Task: estimate the r2SCAN meta-GGA result for neutral interstitial Ar in CsSrN9 (space group C2/c) (44-site supercell).
Answer: largest atomic shift in the host crystal 1.837 Å

Task: estimate the HISS result for the (0001) quicklime surface (space group P63/mmc) (9.5 Å thick).
Answer: IP 5.78 eV

Q: What does HSE03 give for neutral interstitial B in CaLaAuGe (space group F-43m) (32-site supercell)?
A: The DOS near EF (about ±0.4 eV) is 0.320 states/eV per atom.

Q: What does MACE-MPA-0 (machine-learned potential) give for MnPt2Ni9 (space group P-3m1)?
A: The shear modulus (VRH average) is 93.32 GPa, the VRH-averaged elastic modulus E is 243.1 GPa, the elastic modulus C11 is 358.7 GPa, the elastic modulus C12 is 147.5 GPa, the elastic modulus C13 is 118.6 GPa and the elastic modulus C33 is 357.6 GPa.